DFT (PBEsol) predicts that Br_Se in hexagonal Hf4SnC2Se (P-6m2) (1 in 4) (remark: doubtful) has a ΔE_sub of 1.24 eV.
DFT-LDA predicts that rhombohedral CaZnAsH (R-3m) has a m_e* of 0.48 m_e.